DFT results

| Compound | Symmetry | Case | Method | Result | lab value |
|---|---|---|---|---|---|
| cubic Sr6SnPbNF | F-43m | - | DFT (PBEsol) | minimum optical phonon frequency ω_min at the Γ point (imaginary modes negative) 13.23 cm^-1 | - |
| tetragonal BeGaAlSe4 | I-4 | (001) plane strained biaxially by -1.6% | DFT (PBEsol) | minimum optical phonon frequency ω_min at the Γ point (imaginary modes negative) 90.55 cm^-1 | - |
| tetragonal TiRuNi2 | P4/mmm | - | MACE-MPA-0 (machine-learned potential) | minimum optical phonon frequency ω_min at the Γ point (imaginary modes negative) 135.5 cm^-1 | - |
| rhombohedral Sr2PdSe | R-3m | - | PET-OMat-S (machine-learned potential) | minimum optical phonon frequency ω_min at the Γ point (imaginary modes negative) 77.44 cm^-1; average lattice thermal conductivity at 300 K 2.302 W/(m·K); lattice thermal conductivity perpendicular to the c axis at 300 K 2.110 W/(m·K); κ_L,c(300 K) 2.686 W/(m·K); average lattice thermal conductivity of the isotopically pure crystal at 300 K 2.333 W/(m·K) | - |
| tetragonal SrCaHf2N4 | P4mm | (001) plane strained biaxially by -0.8% | r²SCAN+D3(BJ) | minimum optical phonon frequency ω_min at the Γ point (imaginary modes negative) -34.78 cm^-1; average ε_∞ 6.007; long-wavelength index of refraction (isotropic average) 2.451; birefringence Δn (n_e − n_o) 0.036 | - |
| hexagonal RbScO2 | P6_3/mmc | uniaxially strained by +2% along [1-100], zero transverse strain | DFT (PBEsol) | minimum optical phonon frequency ω_min at the Γ point (imaginary modes negative) 68.17 cm^-1; average ε_∞ 4.118; long-wavelength index of refraction (isotropic average) 2.029 | - |
| orthorhombic BeCd2O3 | Imm2 | - | DFT (PBEsol) | minimum optical phonon frequency ω_min at the Γ point (imaginary modes negative) 64.52 cm^-1 | - |
| hexagonal Sc2GeN | P6_3/mmc | - | MACE-MPA-0 (machine-learned potential) | minimum optical phonon frequency ω_min at the Γ point (imaginary modes negative) 79.97 cm^-1 | - |
| TaPd2Al | P4/mmm | +2% biaxial strain in the (001) plane, other dimensions held | DFT (PBEsol) | minimum optical phonon frequency ω_min at the Γ point (imaginary modes negative) 108.0 cm^-1 | - |
| trigonal BaCd2O3 | P-3m1 | - | DFT (PBEsol) | minimum optical phonon frequency ω_min at the Γ point (imaginary modes negative) 65.26 cm^-1 | - |
| tetragonal K2SCl4IBr | I4 | - | DFT (PBEsol) | minimum optical phonon frequency ω_min at the Γ point (imaginary modes negative) 19.47 cm^-1; average ε_∞ 4.492; long-wavelength index of refraction (isotropic average) 2.119; birefringence Δn (n_e − n_o) 0.287 | - |
| cubic K2HfTeO6 | Fm-3m | - | DFT (r2SCAN) | minimum optical phonon frequency ω_min at the Γ point (imaginary modes negative) 146.3 cm^-1; average ε_∞ 3.853; long-wavelength index of refraction (isotropic average) 1.963; birefringence Δn (n_e − n_o) 0.000 | - |
| tetragonal HfTiMoCo | P4mm | lattice fixed to that of HfTiMoPt | MACE-MPA-0 (machine-learned potential) | minimum optical phonon frequency ω_min at the Γ point (imaginary modes negative) 79.90 cm^-1 | - |
| PtCo3 | Pm-3m | - | DFT (r2SCAN) | minimum optical phonon frequency ω_min at the Γ point (imaginary modes negative) 124.4 cm^-1 | - |
| chalcopyrite MgSiAs2 | - | (100) plane strained biaxially by -0.8% | DFT (PBEsol) | minimum optical phonon frequency ω_min at the Γ point (imaginary modes negative) 69.04 cm^-1; average lattice thermal conductivity at 300 K 10.73 W/(m·K); lattice thermal conductivity perpendicular to the c axis at 300 K 10.94 W/(m·K); κ_L,c(300 K) 10.31 W/(m·K); average lattice thermal conductivity of the isotopically pure crystal at 300 K 10.84 W/(m·K) | - |
| tetragonal CaRu2Sb2 | I4/mmm | - | WC | minimum optical phonon frequency ω_min at the Γ point (imaginary modes negative) 92.12 cm^-1 | - |
| Ga5P2AsBi2 | C2 | - | PET-OMat-S (machine-learned potential) | minimum optical phonon frequency ω_min at the Γ point (imaginary modes negative) 60.06 cm^-1 | - |
| tetragonal BaAu2GaGe | I-4m2 | - | hybrid DFT (HSE06) | minimum optical phonon frequency ω_min at the Γ point (imaginary modes negative) 55.55 cm^-1 | - |
| Ga5N3As2 | R3m | -1% biaxial strain in the (10-10) plane | DFT (PBEsol) | minimum optical phonon frequency ω_min at the Γ point (imaginary modes negative) 40.88 cm^-1 | - |
| tetragonal W4Ru | I4/m | - | PET-OMAD-S (machine-learned potential) | minimum optical phonon frequency ω_min at the Γ point (imaginary modes negative) 124.0 cm^-1 | - |
| monoclinic MgAgInTe3 | Cm | - | HSE03 | minimum optical phonon frequency ω_min at the Γ point (imaginary modes negative) 33.26 cm^-1 | - |
| orthorhombic Rb3K3OS2 | Fmm2 | - | hybrid DFT (HSE06) | minimum optical phonon frequency ω_min at the Γ point (imaginary modes negative) -51.51 cm^-1 | - |
| orthorhombic In2Te | Cmcm | - | DFT (PBEsol) | minimum optical phonon frequency ω_min at the Γ point (imaginary modes negative) 16.55 cm^-1 | - |
| In2O3 | P63/mmc | at 2 GPa | SevenNet-l3i5 (machine-learned potential) | minimum optical phonon frequency ω_min at the Γ point (imaginary modes negative) 64.99 cm^-1 | - |
| rhombohedral MgSnBr6 | R-3 | - | DFT (r2SCAN) | minimum optical phonon frequency ω_min at the Γ point (imaginary modes negative) 55.56 cm^-1; average ε_∞ 4.447; long-wavelength index of refraction (isotropic average) 2.109 | - |
| Cd5HgSe6 | P31m | - | DFT (r2SCAN) | minimum optical phonon frequency ω_min at the Γ point (imaginary modes negative) 29.05 cm^-1; average lattice thermal conductivity at 300 K 2.107 W/(m·K); κ_L,c(300 K) 2.375 W/(m·K) | - |
| CdIn4P4S | R3m | - | PET-OMAD-S (machine-learned potential) | minimum optical phonon frequency ω_min at the Γ point (imaginary modes negative) 35.99 cm^-1 | - |
| trigonal Na2TiF6 | P-31m | - | DFT (r2SCAN) | minimum optical phonon frequency ω_min at the Γ point (imaginary modes negative) 51.68 cm^-1; average ε_∞ 2.162; long-wavelength index of refraction (isotropic average) 1.470; birefringence Δn (n_e − n_o) 0.009 | Na2TiF6 (P321): refractive index 1.412 (at 589 nm, least principal value) |
| trigonal HfZr2SiC4 | P3m1 | (11-20) biaxial strain, ε_∥ = +1.5%, ε_⊥ = 0 | DFT (r2SCAN) | minimum optical phonon frequency ω_min at the Γ point (imaginary modes negative) 54.35 cm^-1 | - |
| CuAgIn2Se2Te2 | P1 | - | DFT (r2SCAN) | minimum optical phonon frequency ω_min at the Γ point (imaginary modes negative) 39.90 cm^-1 | - |
| orthorhombic Bi2O2S | Pnnm | uniaxially strained by -0.5% along [001] | PET-MAD-S 1.6 (machine-learned potential) | minimum optical phonon frequency ω_min at the Γ point (imaginary modes negative) 16.17 cm^-1 | - |
| trigonal LiHgSBr | P3m1 | - | DFT (PBEsol) | minimum optical phonon frequency ω_min at the Γ point (imaginary modes negative) 36.91 cm^-1 | - |